Calculated properties

At the SevenNet-l3i5 (machine-learned potential) level, CaSnTe2 (space group No. 123) shows a lowest optical phonon at the zone centre (negative if imaginary) of -53.90 cm⁻¹.
According to r2SCAN, Ge5SnS5Te (space group P3m1) (remark: doubtful: it relaxed to a cell whose proportions differ from the given one's by over 8%) has a shear modulus (Hill average) of 8.51 GPa, a Young's modulus (Hill average) of 21.89 GPa, an elastic constant C11 of 49.89 GPa, an elastic constant C12 of 17.44 GPa, an elastic constant C13 of 15.49 GPa and an elastic constant C33 of 11.89 GPa.
According to r2SCAN+SOC, La3Zn2Ga (space group P4/mmm) (+1.5% biaxial strain in the (100) plane) has a density of states within about 0.2 eV of the Fermi level of 1.026 states/eV per atom, an energy relative to the unstrained cell of 2.317 meV/atom and a mean in-plane stress, positive in tension of 0.986 GPa.
According to r2SCAN, BaCdSn2Se4 (space group No. 12) (in the unit cell of PbCdSn2Se4) has a theoretical smallest direct gap of 1.199 eV.